First-principles data

crystal  system  functional  remark  adsorption energy before reaction (negative if bound) [eV]  reaction energy (from the separated reactants to the separated products) [eV]  reaction energy (from the separated reactants to the adsorbed products, before desorption) [eV]  desorption energy of the gaseous product [eV]
Si(001)-2×1 with H termination  reaction GeH3SiH3(g) + H* → GeH3* + SiH4(g) (exchange with a surface group; the molecule's Ge atom gives one of its own H atoms to the leaving group, and takes the surface's) at a surface Si atom, 2.36 nm² cell  RPBE//r2SCAN+rVV10  not checked against measurements  0.37  -0.09  0.03  -0.12
a-SiO2 with 4.1 F/nm²  ligand transfer F* + SiCl(CH3)3 → Cl* + SiF(CH3)3, which hands Cl to a top Si atom (originally bonded to 3 O and 1 F), 1.45 nm² cell  RPBE//r2SCAN+rVV10  not checked against measurements; one patch of a glass that a learned potential made; the surface is metastable, as it has a lower form  0.26  0.18  1.53  -1.35